Calculated properties

crystal  symmetry  system  theory  shortest P-N distance [Å]  shortest P-Hf distance [Å]  distance of P from the nearest ideal N site [Å]  length of P's hop [Å]
hafnium nitride  No. 225  interstitial P (P_i) diffusion, kick-out configuration with P in place of N at the energy minimum, taken at the highest saddle for 3D migration, with 2 N and 2 Hf around P  DFT-r2SCAN  1.89  2.21  1.59  3.32